Sn3Cd2S5 [C2/m] | DFT (PBEsol) | volume 22.2 Å³ per atom
CdZnO2 [Pna21], (100) surface, 14.7 Å film | HISS | electron affinity 4.34 eV
MoCoSi [F-43m] | PET-OMat-S (machine-learned potential) | lowest optical phonon at the zone centre (negative if imaginary) 257.1 cm⁻¹
zinc-blende cadmium(II) telluride [F-43m, #216], point defect Ta$_{Cd}$, on 1 of 16 sublattice sites | DD-RSH-CAM | net spin moment of the cell 3 μB | largest spin moment on one atom 1.364 μB
Pt5In, (010) film, about 8 Å thick ({110} on the underlying cubic axes), with Rh for the outermost Pt | HISS | density of states within about 0.2 eV of the Fermi level 0.351 states/eV per atom | spin polarisation near the Fermi level -10.68 % | largest spin moment on one atom 1.387 μB
VRhNiZn [P4mm, #99], (110) slab, t$_{film}$ = 3.8 Å | PBEsol+DMFT | largest lasting moment of a d shell in the paramagnet 0.732 μB | largest instantaneous moment of a d shell 2.028 μB | mass enhancement of the quasiparticles 1.550
Ti2Si3C5 [Imm2], Ge substituting for C (next to 4 Si), 1 in 25 | MACE-MPA-0 (machine-learned potential) | substitution energy 1.13 eV
Sc$_{2}$Pt$_{2}$In [P4/mbm, #127] | PET-OMat-S (machine-learned potential) | elastic constant C44 44.89 GPa | Poisson's ratio (Hill average) 0.344 | longitudinal speed of sound in a polycrystal 4.009 km/s | transverse speed of sound in a polycrystal 1.956 km/s | elastic Debye temperature 243.2 K
SrCu$_{2}$Sn [P6$_{3}$/mmc, #194] | rev-vdW-DF2 | elastic constant C33 69.16 GPa | elastic constant C44 16.43 GPa | Poisson's ratio (Hill average) 0.307 | longitudinal speed of sound in a polycrystal 3.649 km/s | transverse speed of sound in a polycrystal 1.927 km/s | elastic Debye temperature 224.9 K
Sc$_{2}$C (discandium carbide) [P-3m1, #164], point defect Ag$_{Sc}$, on 1 of 18 sublattice sites | TM | density of states within about 0.4 eV of the Fermi level 0.705 states/eV per atom
Hf$_{2}$GeSb [P6$_{3}$/mmc, #194] | r2SCAN+SOC | density of states within about 0.4 eV of the Fermi level 0.436 states/eV per atom
ScSH [P-6m2, #187], (11-20) slab, t$_{film}$ = 3.5 Å | DFT-LDA (remark: doubtful: it includes the strain energy of another functional's geometry) | surface energy 1.17 J/m²
Y$_{6}$CSe$_{5}$ [C2/m, #12] | PET-OMat-S (machine-learned potential) | lowest optical phonon at the zone centre (negative if imaginary) 84.71 cm⁻¹
PdNi$_{2}$InSb [P3m1, #156], neutral point defect Ni$_{Pd}$, 30-atom supercell | r2SCAN+rVV10 | density of states within about 0.4 eV of the Fermi level 0.510 states/eV per atom
TaNbC2 [I41/amd], (101) surface, 8.0 Å film | r2SCAN+SOC | work function 3.56 eV
Sr$_{2}$MgS$_{3}$ [P-3m1, #164], neutral point defect Cu$_{i}$, 24-atom supercell | r2SCAN+rVV10 | computed widest gap near the Fermi level 2.262 eV | computed gap between filled and empty levels 0.000 eV
SnGe3Se4S4 [P1] | SevenNet-l3i5+D3(BJ) (machine-learned potential) | formation energy -0.32 eV per atom
PtSSe, point defect I$_{Se}$ in a sheet, on 1 of 12 sublattice sites | DFT (PBEsol) (remark: doubtful) | work function 5.03 eV
AgInSn [F-43m, #216], (110) slab, t$_{film}$ = 4.7 Å | GAM | work function 4.07 eV
Pt$_{4}$S$_{3}$Se$_{5}$, sheet | DFT-LDA (remark: doubtful) | electron affinity 4.62 eV
CdI2-type silicon(IV) sulfide, point defect Mn$_{Si}$, on 1 of 9 sublattice sites | HSE06 hybrid DFT | computed widest gap near the Fermi level 1.835 eV | computed gap between filled and empty levels 1.835 eV | net spin moment of the cell 3 μB | largest spin moment on one atom 3.390 μB
Sr$_{3}$Mg$_{2}$Au$_{3}$Sn [Amm2, #38], (010) slab, t$_{film}$ = 6.7 Å | HSE12s (remark: doubtful: it includes the strain energy of another functional's geometry) | surface energy 0.75 J/m²
HgZn$_{5}$Se$_{3}$Te$_{3}$ [Cm, #8], point defect Bi$_{Te}$ (site 2 of 3), on 1 of 9 sublattice sites | r2SCAN meta-GGA | lattice constant a 15.73 Å | lattice constant b 4.150 Å | lattice constant c 10.19 Å | mean distance from the doped site to its 4 nearest neighbours 2.666 Å | change in volume per atom 0.228 %
Hf$_{2}$Ti$_{3}$Rh [R-3m, #166], neutral point defect V$_{Ti}$, 24-atom cell, μ$_{i}$ = μ$_{i}$(pure element) | HSE06 hybrid DFT (remark: doubtful: it includes the strain energy of another functional's geometry) | formation energy 2.24 eV